Simulation summary

SevenNet-l3i5 (machine-learned potential) run on Sr5PbTe6 (P-31m) finished: shear modulus (VRH average) = 15.28 GPa, aggregate Young's modulus Y (VRH) = 39.21 GPa, highest zone-center phonon frequency of the computed cell = 143.0 cm⁻¹, energy of mixing ΔE_mix (reference states: SrTe and PbTe, both in space group P63/mmc) = -3.413 meV/atom, ν (Hill average) = 0.283, polycrystalline longitudinal sound velocity = 3.151 km s⁻¹
vdW-DF3-opt2 run on RuIn3 (100) (P42/mnm), t_film = 17.5 Å finished: E_vac − EF = 4.25 eV